Computed values

[r2SCAN+rVV10] α-quartz SiO2(0001) with 9.7 geminal silanols per nm², etch step (*O)2Si(OH)2 + HF(g) → (*O)SiF(OH)2 + *OH (HF breaking the Si-O back bond), 1.44 nm² cell: silicon-fluorine distance in the transition-state geometry, for the bond that forms = 1.89 Å, oxygen-hydrogen distance in the transition-state geometry, for the bond that forms = 1.06 Å, r(F-H) at the TS, bond broken = 1.33 Å, r(Si-O) at the TS, bond broken = 1.79 Å, lower limit of the imaginary vibrational frequency at the transition state = 310 cm⁻¹
[r2SCAN+rVV10] H/Si(111) at a coverage of one H on every top-layer Si atom, etch step (*Si)3Si(NH2) + HF(g) → (*Si)2SiF(NH2) + *SiH (HF breaking the Si-Si back bond), 1.15 nm² cell: Si-F distance at the transition state (a bond that the reaction forms) = 2.03 Å, Si-H distance at the transition state (a bond that the reaction forms) = 1.68 Å, scissile F–H bond length in the transition structure = 1.31 Å, scissile Si–Si bond length in the transition-state geometry = 2.69 Å, lower limit of the transition-state imaginary vibrational frequency = 830 cm⁻¹